Computed values

wurtzite Al0.75Sc0.25N containing 8.33 at.% boron relative to total cations, unstressed, disorder represented by a single Al32Sc12B4N48 quasirandom cell | r2SCAN+rVV10 | density 3.322 g/cm³ | effective polar phonon frequency (perpendicular to c) 605 cm-1 | effective polar phonon frequency (along c) 534 cm-1